DFT results

Calculations on a freestanding HfO$_2$ membrane with (001) faces and 4 cation layers, derived from the polar oIII polymorph (Pca2_1) (P ∥ c, OH⁻(ads) on the P+ face and H⁺(ads) on the P− face, 1 of each per 26 Å² cell) with HSE06 on r²SCAN+rVV10 geometries (remark: not checked against measurements) yield a specific surface energy (mean of both faces, relative to the crystal and free H2O at 0 K) of 1.26 J/m^2, an energy measured from the monoclinic (P21/c) bulk and a reservoir of free H$_2$O at 0 K of 587.1 meV per cation and a parent-crystal ΔE vs. bulk monoclinic (P21/c) of 72.4 meV per cation. With r²SCAN-D4//ωB97X-D3(BJ), we obtain for the gas-phase ion-pair formation e⁻ + GeHMe2Cl → GeMe2Cl⁺ + H⁻ + e⁻ (remark: not checked against measurements) a thermodynamic threshold energy at 0 K of 9.71 eV. With r²SCAN, we obtain for an O atom (of a hydroxyl; neighbours Zn at 2.00 Å (which has 3 O), In at 2.20 Å (5 O), In at 2.36 Å (6 O); H at 0.966 Å; 0.97 Å from the defect) at interstitial H (charge -1; as a hydroxyl; nearest metals Zn at 2.4 Å, In at 2.7 Å, In at 2.8 Å, Zn at 2.9 Å and In at 2.9 Å) in low-density a-InGaZnO$_4$ (ρ = 4.75 g/cm³) (remark: such values missed their lab check; a learned potential made the glass; metals trap two of the electrons, and in HSE06 such forms are almost never as stable as charge +1; includes a lasting rearrangement of the glass) a C_Q (e²qQ/h) of ¹⁷O of -6.35 MHz and a quadrupole asymmetry parameter η of 0.29. Calculations on one Zr atom on free-standing pristine monolayer 1T-PtSe2 with r²SCAN+rVV10 (remark: not checked against measurements; a trap on the path costs more to leave; this method shows no barrier at that structure) yield a barrier to cross the sheet from its landing position of -0.01 eV. Calculations on SiF$_4$ on an otherwise clean Co(0001) surface (not dissociated, surface concentration 1.19E14 cm-2) with r²SCAN+rVV10 yield a closest nonbonded contact between adsorbate F and surface Co of 3.06 Å and a maximum change in Si–F bond length upon adsorption of 0.004 Å. With r²SCAN+rVV10, we obtain for the reaction AlHMe2 → AlMe2* + H* (dissociative adsorption) on Rh(111) surface, no adsorbates or surface termination groups (surface supercell of 0.99 nm²) (remark: other bonds change too; r2SCAN+rVV10's magnetism here may be an artefact) a ΔE$_{ZPE}$ of the product state, referenced to the separated reactants of 0.02 eV. With r²SCAN, we obtain for oxygen in an interstitial position (O$_\text{i}$) in Ru (ruthenium) (P6$_3$/mmc) (p(H$_2$O) = p(H$_2$) = 1 bar, assuming no compound formation) (remark: this method missed its lab check on heats of solution) a log₁₀ c$_{eq}$ (dissolved O atoms per host atom, T = 100 °C) of -49.2, a log₁₀ c$_{eq}$ (dissolved O atoms per host atom, T = 400 °C) of -28.3 and a log₁₀ c$_{eq}$ (dissolved O atoms per host atom, T = 800 °C) of -18.4. Calculations on the gas-phase dissociative ionization e⁻ + Al(nPr)Cl → AlCl + nPr⁺ (rearranged) + 2 e⁻ with PBE0-D3(BJ)//ωB97X-D3(BJ) (remark: not checked against measurements) yield a thermodynamic threshold energy at 0 K of 8.57 eV. With ωB97M-V/C-PCM//B3LYP-D4, we obtain for Si-N bond breaking by 2 HF (aqueous, Si3N4 cluster model Si(OH)$_3$-NH$_2$) (explicit solvation by 3 extra waters, 1 molar etchant in preassociated form, associative channel) (remark: this method missed its lab check; ωB97M-V's Si-N barriers are far below those from measured etch rates) a Gibbs energy of activation at 25 °C taken as the largest increase from the reactants or any preceding minimum of 14.1 kJ/mol and a log₁₀(k$_{TST}$/s⁻¹) per bond (25 °C, [preassociated etchant] = 1 M) of 10.3. With ωB97M-V//ωB97X-D3(BJ), we obtain for gaseous AsEt (name: ethylarsenic) (remark: not checked against measurements) a vertical ionization energy of 8.43 eV, a VEA of 0.73 eV, an EA_adiab of 0.80 eV and a vertical detachment energy of the anion of 0.79 eV. With PBEsol, we obtain for polar orthorhombic (Pca21) HfO$_2$ with Ti on 3.12% of the cation sites (stress-free, one Hf$_{31}$TiO$_{64}$ SQS, monodomain, 1 = long axis, 3 = polarization direction with fluorite as the nonpolar reference) (remark: not checked against measurements) an elastic tensor component C$_{44}$ of 90 GPa, an elastic tensor component C$_{55}$ of 90 GPa and an elastic tensor component C$_{66}$ of 132 GPa. With transition-state theory on RPBE with r²SCAN+rVV10's prefactor, we obtain for an individual Ru atom on the (110) surface of Cu (remark: the same calculation in r2SCAN+rVV10 missed its lab check on barriers; the adatom is metastable, as it's lower once it enters or rearranges the surface; the prefactor is assumed, and may be tenfold off) an exchange rate per path with a surface atom at 25 °C of 2.1e+07 s⁻¹, an exchange rate per path with a surface atom at 100 °C of 2.2e+08 s⁻¹, an exchange rate per path with a surface atom at 250 °C of 3.3e+09 s⁻¹ and an exchange rate per path with a surface atom at 400 °C of 1.5e+10 s⁻¹.